Calculated properties

## Hf substituting for In near the a-HfO$_2$/a-In$_2$O$_3$ interface, layer: amorphous In$_2$O$_3$, distance from interface 1: 1.6 Å, bonded atoms: 6 O
HSE06 results
remark: one site in one model; shallow levels aren't counted
thermodynamically stable charge state for all Fermi levels in the gap of amorphous In$_2$O$_3$: 1 e